Q: What does LAK give for NbTa2C3 in P-3m1?
A: The average DOS within approximately ±0.2 eV of the Fermi level is 0.307 states/eV per atom.

Q: What does GGA-PBE give for TiSi in Cmmm (+4.5% biaxial strain in the (001) plane)?
A: The average DOS within approximately ±0.2 eV of the Fermi level is 0.675 states/eV per atom, the E_strained − E_unstrained is 31.66 meV atom⁻¹ and the mean biaxial stress (tension positive) is 6.973 GPa.

Q: What does GGA-PBE give for tetragonal Ti2MoN3 in #139 (external pressure of 16 GPa)?
A: The average DOS within approximately ±0.2 eV of the Fermi level is 0.511 states/eV per atom.

Q: What does GGA-PBEsol give for orthorhombic AuPb2Sn2 in #37 (+1% (001) biaxial strain)?
A: The average DOS within approximately ±0.2 eV of the Fermi level is 0.522 states/eV per atom, the E_strained − E_unstrained is 0.807 meV atom⁻¹ and the mean biaxial stress (tension positive) is 0.452 GPa.

Task: estimate the r2SCAN+SOC result for orthorhombic HfTi2NbSi4 in #47.
Answer: average DOS within approximately ±0.2 eV of the Fermi level 0.540 states/eV per atom

Q: What does optB88-vdW give for trigonal TaMoS3Se in #156 (+0.5% (0001) biaxial strain)?
A: The average DOS within approximately ±0.2 eV of the Fermi level is 0.446 states/eV per atom.

Task: estimate the r2SCAN+D3(BJ) result for trigonal Li2Ag4S3 in #164 (remark: doubtful).
Answer: average DOS within approximately ±0.2 eV of the Fermi level 0.066 states/eV per atom

Task: estimate the GGA-PBEsol result for orthorhombic ordered PtGe0.5Si0.5 in #25 (at the lattice parameters of Ni2GeSi).
Answer: average DOS within approximately ±0.2 eV of the Fermi level 0.104 states/eV per atom

Task: estimate the MS2 result for CuPt-ordered GaAs0.5Sb0.5 (external pressure of 6 GPa).
Answer: average DOS within approximately ±0.2 eV of the Fermi level 0.009 states/eV per atom

Task: estimate the WC result for Co3InN in Pm-3m (on the lattice of Co3CdN).
Answer: average DOS within approximately ±0.2 eV of the Fermi level 0.640 states/eV per atom, spin polarisation near the Fermi level -28.70 % and largest local spin magnetic moment μ_spin 0.855 Bohr magnetons

Task: estimate the LDA result for cubic LiAg7 in #225 ([001]–[110] shear strain: +1.5%) (remark: doubtful: the k-mesh, or the interpolation on it, may be too coarse).
Answer: average DOS within approximately ±0.2 eV of the Fermi level 0.289 states/eV per atom

Task: estimate the RPBE result for cubic Sr2NiMoSe6 in #225.
Answer: average DOS within approximately ±0.2 eV of the Fermi level 0.779 states/eV per atom, spin polarisation near the Fermi level 17.84 % and largest local spin magnetic moment μ_spin 1.097 Bohr magnetons

Task: estimate the r²SCAN result for trigonal NbCrCN in #156.
Answer: average DOS within approximately ±0.2 eV of the Fermi level 0.184 states/eV per atom and average electron speed at the Fermi level 2.718 10⁵ m/s

Task: estimate the GGA-PBE result for a sheet of TaS2 (in-plane εxx = εyy = +3.2%).
Answer: average DOS within approximately ±0.2 eV of the Fermi level 0.611 states/eV per atom, E_strained − E_unstrained 22.81 meV atom⁻¹ and mean normal membrane stress (tension positive) 3.219 N/m

Task: estimate the LAK result for rhombohedral La2WTe6 in #148 (external pressure of 1.5 GPa).
Answer: average DOS within approximately ±0.2 eV of the Fermi level 0.544 states/eV per atom

Q: What does r²SCAN give for B2 RuSi (remark: doubtful)?
A: The average DOS within approximately ±0.2 eV of the Fermi level is 0.119 states/eV per atom.

Task: estimate the GGA-PBEsol result for tetragonal RuIrCo2 in #123.
Answer: average DOS within approximately ±0.2 eV of the Fermi level 1.267 states/eV per atom, average electron speed at the Fermi level 3.993 10⁵ m/s, spin polarisation near the Fermi level 0.05 %, largest local spin magnetic moment μ_spin 0.760 Bohr magnetons, Drude plasma energy ħω_p averaged over directions 7.569 eV and ωp (basal plane) 7.601 eV

In the lab, unstrained TiFeO3 (R-3) shows an ordered moment of 4 μB (for Fe, approximate, neutron diffraction).
Task: estimate the vdW-DF-C09 result for ilmenite TiFeO3 in R-3 (+2% biaxial strain in the (0001) plane).
Answer: average DOS within approximately ±0.2 eV of the Fermi level 0.448 states/eV per atom, spin polarisation near the Fermi level -100 % and largest local spin magnetic moment μ_spin 3.613 Bohr magnetons

Task: estimate the GGA-PBEsol result for NbCr3C4 in Pmmm (on the lattice of VCr3C4).
Answer: average DOS within approximately ±0.2 eV of the Fermi level 0.790 states/eV per atom, spin polarisation near the Fermi level 26.88 % and largest local spin magnetic moment μ_spin 0.892 Bohr magnetons

Task: estimate the AM05 result for Zr2Hf3N5 in I4/mmm.
Answer: average DOS within approximately ±0.2 eV of the Fermi level 0.306 states/eV per atom

Task: estimate the LDA result for trigonal In2GaSe2S2 in #156 (external pressure of 4 GPa).
Answer: average DOS within approximately ±0.2 eV of the Fermi level 0.439 states/eV per atom

Task: estimate the r2SCAN+rVV10 result for orthorhombic MoPtSe4 in #65.
Answer: average DOS within approximately ±0.2 eV of the Fermi level 0.572 states/eV per atom, spin polarisation near the Fermi level -2.28 % and largest local spin magnetic moment μ_spin 1.205 Bohr magnetons

Task: estimate the GGA-PBEsol result for orthorhombic Ta2W2C3N in #42.
Answer: average DOS within approximately ±0.2 eV of the Fermi level 0.385 states/eV per atom

Task: estimate the SCAN result for monoclinic Na4NiPdAs4 in #12.
Answer: average DOS within approximately ±0.2 eV of the Fermi level 0.154 states/eV per atom

Task: estimate the GGA-PBE result for orthorhombic CoPtB in #46.
Answer: average DOS within approximately ±0.2 eV of the Fermi level 0.882 states/eV per atom

Task: estimate the PBEsol+D3(BJ) result for cubic LiIn3 in #221.
Answer: average DOS within approximately ±0.2 eV of the Fermi level 0.372 states/eV per atom

Task: estimate the GGA-PBEsol result for monoclinic CoNi2Cu in #10 (uniaxial strain ε = -2.4% along [010]).
Answer: average DOS within approximately ±0.2 eV of the Fermi level 1.292 states/eV per atom, average electron speed at the Fermi level 2.428 10⁵ m/s, spin polarisation near the Fermi level -70.67 %, largest local spin magnetic moment μ_spin 1.622 Bohr magnetons, E_strained − E_unstrained 6.065 meV atom⁻¹ and uniaxial normal stress (compression negative) -7.816 GPa

Task: estimate the rev-vdW-DF2 result for trigonal Ga3AlN3Sb in #156 (+3% (0001) biaxial strain).
Answer: average DOS within approximately ±0.2 eV of the Fermi level 0.126 states/eV per atom, E_strained − E_unstrained 23.28 meV atom⁻¹ and mean biaxial stress (tension positive) 7.752 GPa

Q: What does PW91 give for rhombohedral Ag4AsF in #166 (external pressure of 5 GPa)?
A: The average DOS within approximately ±0.2 eV of the Fermi level is 0.172 states/eV per atom.

Task: estimate the GGA-PBEsol result for rhombohedral AuAg in #166.
Answer: average DOS within approximately ±0.2 eV of the Fermi level 0.287 states/eV per atom and average electron speed at the Fermi level 13.12 10⁵ m/s

Q: What does GGA-PBEsol give for monoclinic Hf2ZrTiN4 in #10 (-1% (001) biaxial strain)?
A: The average DOS within approximately ±0.2 eV of the Fermi level is 0.363 states/eV per atom, the E_strained − E_unstrained is 3.505 meV atom⁻¹ and the mean biaxial stress (tension positive) is -4.796 GPa.

Q: What does GGA-PBE give for hexagonal LaRu3Pb2 in #191 (external pressure of 6 GPa)?
A: The average DOS within approximately ±0.2 eV of the Fermi level is 1.055 states/eV per atom, the spin polarisation near the Fermi level is -13.39 % and the largest local spin magnetic moment μ_spin is 0.231 Bohr magnetons.